Simulation summary

Compound, Symmetry, Theory, Result
titanium iridium selenide Ti6IrSe2, P-62m, r2SCAN meta-GGA, "ħω_p (intraband, unscreened) 3.16 eV; smallest principal value of unscreened ħω_p 2.05 eV; lowest-energy plasmon 18.87 eV; localised surface plasmon Q factor (−ε1/ε2) for 633 nm light 0.15; αs (opaque sample) 39 %; visible transmittance T_vis at a film thickness of 10 nm 20 %"
La4Sb2AsN2, C2/m, r²SCAN+rVV10, "ħω_p (intraband, unscreened) 1.81 eV; smallest principal value of unscreened ħω_p 0.70 eV; lowest-energy plasmon 12.19 eV; αs (opaque sample) 71 %; visible transmittance T_vis at a film thickness of 10 nm 60 %; hyperbolic bandwidth 0.51 eV"
Li-La-Bi compound LiLaBi2, P4/nmm, r²SCAN+rVV10, "ħω_p (intraband, unscreened) 4.20 eV; smallest principal value of unscreened ħω_p 1.15 eV; lowest-energy plasmon 12.86 eV; αs (opaque sample) 50 %; visible transmittance T_vis at a film thickness of 10 nm 31 %; hyperbolic bandwidth 0.49 eV"
ScVFe, Imma, r2SCAN meta-GGA, "ħω_p (intraband, unscreened) 2.87 eV; smallest principal value of unscreened ħω_p 2.64 eV; lowest-energy plasmon 15.45 eV; localised surface plasmon Q factor (−ε1/ε2) for 633 nm light 0.21; αs (opaque sample) 40 %; visible transmittance T_vis at a film thickness of 10 nm 22 %"
Sc-Rh-Ga compound Sc3RhGa3, C2/m, r2SCAN meta-GGA, "ħω_p (intraband, unscreened) 2.48 eV; smallest principal value of unscreened ħω_p 1.73 eV; lowest-energy plasmon 14.43 eV; localised surface plasmon Q factor (−ε1/ε2) for 633 nm light 0.08; αs (opaque sample) 45 %; visible transmittance T_vis at a film thickness of 10 nm 30 %"
Ni9CuGa2, P4/mmm, r2SCAN meta-GGA, "ħω_p (intraband, unscreened) 4.20 eV; smallest principal value of unscreened ħω_p 3.82 eV; lowest-energy plasmon 12.93 eV; localised surface plasmon Q factor (−ε1/ε2) for 633 nm light 0.48; αs (opaque sample) 31 %; visible transmittance T_vis at a film thickness of 10 nm 22 %"
cobalt nickel indium boride CoNi2InB, P4/mmm, r2SCAN meta-GGA, "ħω_p (intraband, unscreened) 3.32 eV; smallest principal value of unscreened ħω_p 2.55 eV; lowest-energy plasmon 15.42 eV; localised surface plasmon Q factor (−ε1/ε2) for 633 nm light 0.12; αs (opaque sample) 46 %; visible transmittance T_vis at a film thickness of 10 nm 33 %"
Y-Nb-Ru compound Y3NbRu4, P4/mmm, r2SCAN meta-GGA, "ħω_p (intraband, unscreened) 5.02 eV; smallest principal value of unscreened ħω_p 3.98 eV; lowest-energy plasmon 11.39 eV; αs (opaque sample) 42 %; visible transmittance T_vis at a film thickness of 10 nm 25 %; hyperbolic bandwidth 0.00 eV"